{"formula": "aqueous [Zn(C6H5N3)(H2O)5]²⁺", "case": "octahedral, singlet, ligand bound by 1 ring N, protonated at ring N; ligand, in any protonation state: benzotriazole", "xc": "ωB97M-V/SMD//B3LYP-D4 with no outer waters", "Zn-N(ring) bond order (Wiberg)": 0.16, "smallest Zn–O(water) Wiberg bond index (WBI)": 0.10, "largest Zn–O(water) Wiberg bond index": 0.11}
{"formula": "[Zn(C5H5N)(H2O)5]²⁺ complex in water", "case": "octahedral, singlet, ligand bound by 1 ring N; ligand, in any protonation state: pyridine", "xc": "ωB97M-V/SMD//B3LYP-D4 with no outer waters", "Zn-N(ring) bond order (Wiberg)": 0.17, "smallest Zn–O(water) Wiberg bond index (WBI)": 0.10, "largest Zn–O(water) Wiberg bond index": 0.11}